r²SCAN run on BiTaO4 in Pnna finished: computed band gap = 3.54 eV [lab value: BiTaO4 (phase not stated): band gap 2.7 eV]
PBE run on UTc2Sn in Fm-3m finished: computed band gap = 0.00 eV